wurtzite AlN in P63mc, Pt on Al's site, neutral, 3 unpaired electrons, 1e20 defects/cm³ / r2SCAN + T-matrix and Boltzmann transport (remark: this method missed its lab check; leaves out scattering by the defect's spin or reorientation) / avg. phonon-defect scattering rate (ΔIFC only, f = 2 THz): 0.36 ns⁻¹ / avg. phonon-defect scattering rate (ΔIFC only, f = 3 THz): 2.5 ns⁻¹ / avg. phonon-defect scattering rate (ΔIFC only, f = 4 THz): 16 ns⁻¹ / avg. phonon-defect scattering rate (ΔIFC only, f = 6 THz): 170 ns⁻¹ / avg. phonon-defect scattering rate (ΔIFC only, f = 8 THz): 92 ns⁻¹ / avg. phonon-defect scattering rate (ΔIFC only, f = 12 THz): 83 ns⁻¹
4H-SiC, Cr$_{C}$, 4H polytype, quasi-cubic (k) C site, charge +1, 3 unpaired electrons, Cr relaxed off the site, like an interstitial beside a vacancy, no free-carrier scattering, 1e20 defects/cm³ / PBEsol (partly with r2SCAN force constants) + T-matrix and Boltzmann transport (remark: the same calculation in r2SCAN missed its lab check on dopants that give free carriers; the defect's scattering is probably a little low; leaves out scattering by the defect's spin or reorientation; from a small supercell, whose images affect the defect strongly) / avg. phonon-defect scattering rate (ΔIFC only, f = 2 THz): 0.84 ns⁻¹ / avg. phonon-defect scattering rate (ΔIFC only, f = 3 THz): 7.2 ns⁻¹ / avg. phonon-defect scattering rate (ΔIFC only, f = 4 THz): 77 ns⁻¹ / avg. phonon-defect scattering rate (ΔIFC only, f = 6 THz): 90 ns⁻¹ / avg. phonon-defect scattering rate (ΔIFC only, f = 8 THz): 170 ns⁻¹ / avg. phonon-defect scattering rate (ΔIFC only, f = 12 THz): 160 ns⁻¹
cubic AlP, O$_{P}$, charge -1, O relaxed off the site, no free-carrier scattering, 1e20 defects/cm³ / PBEsol (partly with r2SCAN force constants) + T-matrix and Boltzmann transport (remark: the same calculation in r2SCAN missed its lab check on dopants that give free carriers; the defect's scattering is probably a little low) / avg. phonon-defect scattering rate (ΔIFC only, f = 1 THz): 0.27 ns⁻¹ / avg. phonon-defect scattering rate (ΔIFC only, f = 1.5 THz): 1.8 ns⁻¹ / avg. phonon-defect scattering rate (ΔIFC only, f = 2 THz): 9.2 ns⁻¹ / avg. phonon-defect scattering rate (ΔIFC only, f = 3 THz): 90 ns⁻¹ / avg. phonon-defect scattering rate (ΔIFC only, f = 4 THz): 110 ns⁻¹ / avg. phonon-defect scattering rate (ΔIFC only, f = 6 THz): 160 ns⁻¹
cubic carbon in No. 227, manganese substitutional, defects of charge -1 at 1 × 10²⁰ cm⁻³, no scattering by free electrons or holes / r2SCAN + T-matrix and Boltzmann transport (remark: this method missed its lab check on dopants that give free carriers) / avg. phonon-defect scattering rate (ΔIFC only, f = 4 THz): 0.19 ns⁻¹ / avg. phonon-defect scattering rate (ΔIFC only, f = 6 THz): 0.97 ns⁻¹ / avg. phonon-defect scattering rate (ΔIFC only, f = 8 THz): 3.2 ns⁻¹ / avg. phonon-defect scattering rate (ΔIFC only, f = 12 THz): 23 ns⁻¹ / avg. phonon-defect scattering rate (ΔIFC only, f = 16 THz): 200 ns⁻¹ / avg. phonon-defect scattering rate (ΔIFC only, f = 24 THz): 95 ns⁻¹
zincblende GeSi, Be$_{Si}$, ordered model, charge -2, no free-carrier scattering, 1e20 defects/cm³ / HSE06 (partly with r2SCAN force constants) + T-matrix and Boltzmann transport (remark: the same calculation in r2SCAN missed its lab check on dopants that give free carriers; the change in the bonds probably reaches beyond the atoms calculated; the real, disordered material conducts heat much less well) / avg. phonon-defect scattering rate (ΔIFC only, f = 0.5 THz): 0.0034 ns⁻¹ / avg. phonon-defect scattering rate (ΔIFC only, f = 1 THz): 0.056 ns⁻¹ / avg. phonon-defect scattering rate (ΔIFC only, f = 1.5 THz): 0.32 ns⁻¹ / avg. phonon-defect scattering rate (ΔIFC only, f = 2 THz): 1.4 ns⁻¹ / avg. phonon-defect scattering rate (ΔIFC only, f = 3 THz): 18 ns⁻¹ / avg. phonon-defect scattering rate (ΔIFC only, f = 4 THz): 16 ns⁻¹
β-Ga$_{2}$O$_{3}$ in C2/m, no. 12, La$_{Ga}$, octahedral Ga site, neutral, 1e20 defects/cm³ / r2SCAN + T-matrix and Boltzmann transport (remark: this method missed its lab check; the longest shear waves are probably too slow) / avg. phonon-defect scattering rate (ΔIFC only, f = 1 THz): 1.5 ns⁻¹
zinc-blende InAs in F-43m, P on In's site, charge +2, no free-carrier scattering, 1e20 defects/cm³ / r2SCAN + T-matrix and Boltzmann transport (remark: this method missed its lab check on dopants that give free carriers; the defect's scattering is probably a little low; the host's gap nearly or wholly closes in this functional) / avg. phonon-defect scattering rate (ΔIFC only, f = 0.5 THz): 0.016 ns⁻¹ / avg. phonon-defect scattering rate (ΔIFC only, f = 1 THz): 1.1 ns⁻¹ / avg. phonon-defect scattering rate (ΔIFC only, f = 1.5 THz): 44 ns⁻¹ / avg. phonon-defect scattering rate (ΔIFC only, f = 2 THz): 73 ns⁻¹
zinc-blende GaP in F-43m, Ti on Ga's site, charge +1, no free-carrier scattering, 1e20 defects/cm³ / HSE06 (partly with r2SCAN force constants) + T-matrix and Boltzmann transport (remark: the same calculation in r2SCAN missed its lab check on dopants that give free carriers; the defect's scattering is probably a little low; from a small supercell, whose images affect the defect strongly) / avg. phonon-defect scattering rate (ΔIFC only, f = 0.5 THz): 0.020 ns⁻¹ / avg. phonon-defect scattering rate (ΔIFC only, f = 1 THz): 0.36 ns⁻¹ / avg. phonon-defect scattering rate (ΔIFC only, f = 1.5 THz): 2.3 ns⁻¹ / avg. phonon-defect scattering rate (ΔIFC only, f = 2 THz): 9.8 ns⁻¹ / avg. phonon-defect scattering rate (ΔIFC only, f = 3 THz): 50 ns⁻¹
beta-Si$_{3}$N$_{4}$, H$_{N}$, 2c (on the threefold axis) N site, charge +2, no free-carrier scattering, 1e20 defects/cm³ / r2SCAN + T-matrix and Boltzmann transport (remark: this method missed its lab check on dopants that give free carriers; the defect's scattering is probably a little low; this method makes the pure crystal's conductivity far too high; rough, as a distortion around the defect is nearly unstable) / avg. phonon-defect scattering rate (ΔIFC only, f = 2 THz): 0.76 ns⁻¹ / avg. phonon-defect scattering rate (ΔIFC only, f = 3 THz): 14 ns⁻¹ / avg. phonon-defect scattering rate (ΔIFC only, f = 4 THz): 87 ns⁻¹ / avg. phonon-defect scattering rate (ΔIFC only, f = 6 THz): 110 ns⁻¹ / avg. phonon-defect scattering rate (ΔIFC only, f = 8 THz): 110 ns⁻¹ / avg. phonon-defect scattering rate (ΔIFC only, f = 12 THz): 110 ns⁻¹
bixbyite In$_{2}$O$_{3}$, Y$_{In}$, C2-symmetric In site, neutral, 1e20 defects/cm³ / r2SCAN + T-matrix and Boltzmann transport (remark: this method missed its lab check) / avg. phonon-defect scattering rate (ΔIFC only, f = 0.5 THz): 0.0028 ns⁻¹ / avg. phonon-defect scattering rate (ΔIFC only, f = 1 THz): 0.043 ns⁻¹ / avg. phonon-defect scattering rate (ΔIFC only, f = 1.5 THz): 0.23 ns⁻¹ / avg. phonon-defect scattering rate (ΔIFC only, f = 2 THz): 0.90 ns⁻¹ / avg. phonon-defect scattering rate (ΔIFC only, f = 3 THz): 5.6 ns⁻¹ / avg. phonon-defect scattering rate (ΔIFC only, f = 4 THz): 5.4 ns⁻¹
zinc-blende BP in F-43m, interstitial Mg, charge +2, no free-carrier scattering, 1e20 defects/cm³ / r2SCAN + T-matrix and Boltzmann transport (remark: this method missed its lab check on dopants that give free carriers) / avg. phonon-defect scattering rate (ΔIFC only, f = 1.5 THz): 0.027 ns⁻¹ / avg. phonon-defect scattering rate (ΔIFC only, f = 2 THz): 0.087 ns⁻¹ / avg. phonon-defect scattering rate (ΔIFC only, f = 3 THz): 0.46 ns⁻¹ / avg. phonon-defect scattering rate (ΔIFC only, f = 4 THz): 1.6 ns⁻¹ / avg. phonon-defect scattering rate (ΔIFC only, f = 6 THz): 11 ns⁻¹ / avg. phonon-defect scattering rate (ΔIFC only, f = 8 THz): 64 ns⁻¹
zincblende InP, Ta$_{In}$, charge +2, no free-carrier scattering, 1e20 defects/cm³ / PBEsol (partly with r2SCAN force constants) + T-matrix and Boltzmann transport (remark: the same calculation in r2SCAN missed its lab check on dopants that give free carriers; the defect's scattering is probably a little low; from a small supercell, whose images affect the defect strongly) / avg. phonon-defect scattering rate (ΔIFC only, f = 0.5 THz): 0.079 ns⁻¹ / avg. phonon-defect scattering rate (ΔIFC only, f = 1 THz): 2.9 ns⁻¹ / avg. phonon-defect scattering rate (ΔIFC only, f = 1.5 THz): 42 ns⁻¹ / avg. phonon-defect scattering rate (ΔIFC only, f = 2 THz): 67 ns⁻¹ / avg. phonon-defect scattering rate (ΔIFC only, f = 3 THz): 29 ns⁻¹